Pt3FeCa2Ge4 (P-4m2) was studied in r²SCAN, where its states at the Fermi level per eV per atom of its element (Ca 3d) equals 0.23, its states at the Fermi level per eV per atom of its element (Fe 3d) equals 1.01, its states at the Fermi level per eV per atom of its element (Pt 5d) equals 0.26, its states at the Fermi level per eV per atom of its element (Ge 4s) equals 0.060 and its states at the Fermi level per eV per atom of its element (Ge 4p) equals 0.30.
Zn2Pd4Zr3 (C2/m) was studied in r²SCAN, where its states at the Fermi level per eV per atom of its element (Zr 4d) equals 1.12, its states at the Fermi level per eV per atom of its element (Pd 4d) equals 0.19 and its states at the Fermi level per eV per atom of its element (Zn 3d) equals 0.011.